Computed values

With r²SCAN, we obtain for zinc incorporated on the cobalt sublattice (next to 9 Co and 3 Ir) in Co5Ir (P-62m, no. 189) (1 out of 30) a DOS within ~0.4 eV of EF of 0.807 states/eV per atom, an electron spin polarization in an energy window around EF of -62.18 % and a maximum site-projected spin moment of 1.930 μ_B.
Calculations on GaSiGe2C3N (Pm, no. 6) with r²SCAN yield a volume per atom of 11 A^3/atom.
Calculations on wurtzite Si0.5Ge0.5 (P6_3mc, no. 186) with HSE yield a volume per atom of 21 A^3/atom.
With SevenNet-l3i5 (machine-learned potential), we obtain for RuTa2Si2 (C2/m, no. 12) a volume per atom of 15 A^3/atom.
With HSE, we obtain for a (11-20)-oriented surface of AlCdAsSe (R3m, no. 160) (film thickness 6.2 Å) a theoretical direct band gap of 1.808 eV.
With GGA-PBEsol, we obtain for Ti3Co3RuAl (C2221) a volume per atom of 13 A^3/atom.
With BEEF-vdW, we obtain for Ga substituting for Li in ferroelectric LiNbO3 (R3c) (1 in 8) (remark: doubtful: the cell isn't fully relaxed) a net μ_spin per cell of 1.408 μ_B and a maximum site-projected spin moment of 0.293 μ_B.
With r²SCAN, we obtain for boron incorporated on the zinc sublattice (site 1 of 2) in Zn3BeS4 (I-42m, no. 121) (1 out of 15) an a-axis lattice constant of 5.198 angstrom, a cell length c of 10.53 angstrom, an average distance from the dopant site to its 4 nearest neighbors of 2.021 angstrom and a change in average atomic volume of -2.039 %.